Calculated properties

| Formula | Case | Functional | Remark | Result |
|---|---|---|---|---|
| Mg-doped tetragonal (P42/nmc) HfO2 with Mg on 3.12% of cation sites and compensating vacancies on 1.56% of O sites | on a (111) polar-phase template at +1% epitaxial strain, in its own energetically favored orientation, one Hf31MgO63 quasirandom configuration | DFT (r2SCAN) | the same calculation in r2SCAN+rVV10 missed its lab check; the tetragonal cell is distorted, and is tetragonal only on average | energy relative to the polar Pca21 film 48.0 meV per formula unit |
| SiO2 (amorphous, dried, strained and exposed Si, free OH: 1.4/nm²) | F atom (bonded to Xe) of intact adsorbed XeF2, at a coverage of 0.69/nm² | r2SCAN+rVV10 | one small patch, and a learned potential made the glass; the surface is metastable, as it has a lower form; at best metastable, as a reacted form is lower | bond length F-Xe 1.93 Å; height above the adsorbate-free surface's top heavy atom 0.6 Å |